DFT results

formula  space group  system  theory  remark  result
beta-Si3N4  -  P(Si)-H(i) complex, net magnetization 1 μB (q = +1), 0 μB (q = 0)  HSE06  it has rearranged away from the named sites; one charge is never the lowest (negative U)  (+1/0) thermodynamic transition level above the valence band edge 1.25 eV; (+1/0) thermodynamic transition level below the conduction band edge 4.52 eV
ZnInGaO4  R3m  Ag on In's site  DD-RSH-CAM  -  PL FWHM (300 K, hole capture, initial charge -1) 0.57 eV
Si_C defect near the polar-face SiO2/4H-SiC interface  -  C-terminated (000-1) 4H-SiC/SiO2 interface 2, site 3.0 Å from it on the 4H-SiC side, bonded to 4 Si  HSE06  one site in one model  net spin polarization N↑ − N↓ in charge state -2 0.00 μB; closest-neighbor bond length of the Si atom, to another Si, charge state -2 2.152 angstrom; q_IAO(Si), charge state -2 -0.26 e
gaseous AlMe2F⁻  -  doublet, anion of: fluorodimethylaluminium  ωB97X-D3(BJ)  the ion is at best metastable  zero-point vibrational energy (ZPVE) 1.962 eV
unsupported 8-cation-layer (011) slab cleaved from ferroelectric o-Hf0.5Zr0.5O2 (Pca21)  -  polar along c, Hf and Zr ordered in alternate layers, after adsorption of 4 H2O on each face of the 37 Å² cell  r²SCAN+rVV10  not checked against measurements  average nearest-neighbour bond length in cation plane 7 starting from the polarisation's positive face 2.128 angstrom; average nearest-neighbour bond length in cation plane 8 starting from the polarisation's positive face 2.126 angstrom
MoOCl4 adsorbed on amorphous HfO2 with 6.7 OH per nm²  -  coverage 0.84 per nm², intact  RPBE-D3//r²SCAN+rVV10  not checked against measurements; one small patch, and a learned potential made the glass; at best metastable, as a reacted form is lower in r2SCAN+rVV10; a bond of the surface opens  E_slab+ads − E_slab − E_ads,free -1.57 eV
BP  F-43m, no. 216  Si replacing P at the coherent twin interface with (111) twin plane, rotational twin, -1 charge state, energy zero at its bulk site on the lower-energy side of the polar interface  r²SCAN (VASP)  not checked against measurements; uncertain by about 0.005 eV from the potential step across the fault  site energy at 1.0 Å from the fault center toward the cation face (hexagonal stacking) -0.051 eV; E_site (cubic stacking, 1.6 Å from the fault midplane toward the anion face) 0.016 eV; E_seg (cubic stacking, 3.6 Å from the fault midplane toward the cation face) -0.007 eV; E_site (cubic stacking, 4.3 Å from the fault midplane toward the anion face) 0.047 eV; E_site (cubic stacking, 6.9 Å from the fault midplane toward the anion face) 0.046 eV
the aqueous cleavage of the Si-N bond of Si(NH2)3-N(SiH3)2 (a cluster model of silicon nitride) by water (helped by NH3)  -  3 further explicit waters, etchant at 1 mol/L, associative path  LC-ωPBE-D3(BJ)/SMD//B3LYP-D4  this method missed its lab check  free energy of the H-transfer transition state TS4 relative to the isolated reactants at 25 °C 51.5 kJ mol⁻¹; ΔG_IM4 relative to the sum of the isolated reactants (adduct, T = 25 °C) 42.4 kJ mol⁻¹; ΔG of TS5 (Si–N cleavage) vs. separated reactants at 25 °C 45.9 kJ mol⁻¹; ΔG of the product complex vs. separated reactants (25 °C) -33.3 kJ mol⁻¹
Pb-doped monoclinic Hf0.5Zr0.5O2 (P21/c) with Pb on 9.38% of cation sites and charge-compensating vacancies on 4.69% of O sites  -  0 GPa, Zr15Hf14Pb3O61 quasirandom supercell, single configuration  PBEsol  not checked against measurements  smallest pseudocubic lattice constant 5.164 angstrom; intermediate axis length of the pseudocubic unit cell 5.179 angstrom; pseudocubic long-axis length 5.332 angstrom
hexagonal close-packed Zr  -  -  rev-vdW-DF2  -  d_min(Zr-Zr) 3.169 angstrom
alpha-Al2O3  R-3c  C on O's site next to Si on Al's site, charge -3, C1 symmetry, local vibrational mode: the 2nd highest of 2  PBEsol at r²SCAN's lattice  its lab check passed, but had no case like this  harm. freq. 946 cm⁻¹
reaction Ru(dmbd)(CO)3* → Ru(CO)3* + dmbd* on Ru(0001) precovered with 0.6 dmbd per nm²  -  1.59 nm² cell, dmbd: 2,3-dimethylbutadiene  optB88-vdW//rev-vdW-DF2  the same calculation in rev-vdW-DF2 missed its lab check on clean surfaces' barriers; the clean surface's value is doubtful; DFT didn't follow the whole path  transition-state energy relative to that on the clean surface, both referenced to the gas phase -0.02 eV
the reaction CH3OH* → CH3* + OH* on Si-terminated NiSi2(111)  -  -  harmonic transition-state theory on r²SCAN+rVV10//rev-vdW-DF2  the same calculation in rev-vdW-DF2 missed its lab check on barriers  base-10 logarithm of the forward reaction rate constant in s⁻¹ at 200 °C 6.1; base-10 logarithm of the forward reaction rate constant in s⁻¹ at 300 °C 7.5; base-10 logarithm of the forward reaction rate constant in s⁻¹ at 400 °C 8.5; log10(k_rev/s⁻¹) at 300 °C, per site at unit coverages -13.8; log10 of the reactive sticking coefficient at 300 °C -3.8
a-In–Ga–Zn–O with cation ratio In:Ga:Zn = 4:1:1  -  O atom (neighbours In at 2.09 Å (which has 4 O), Zn at 2.22 Å (5 O), In at 2.22 Å (5 O), In at 2.28 Å (6 O)), pristine, quenched model 4  LAK ΔSCF on r²SCAN geometries  not checked against measurements; a learned potential made the glass  ΔEB(O 1s) with respect to the pristine-film O average 0.42 eV
single Ti atom on suspended graphene with a hexavacancy (one C6 ring missing) whose 6 rim atoms are each saturated with one F  -  -  r²SCAN+rVV10  this method missed its lab check; a lower state that displaces an atom of the sheet isn't counted  adsorption energy at the most stable site, relative to the isolated atom (positive = bound) 1.85 eV; energy relative to bulk Ti at its deepest site 3.02 eV; energy of the lowest-energy site referenced to the adatom on the pristine sheet -0.35 eV
CH3CH2CHC on Al-terminated Al3Ti(110)  -  -  rev-vdW-DF2  -  shortest C–Al bond length between adsorbate and surface 1.96 angstrom; shortest C–Ti bond length between adsorbate and surface 2.23 angstrom; longest C-C bond length in the adsorbate 1.54 angstrom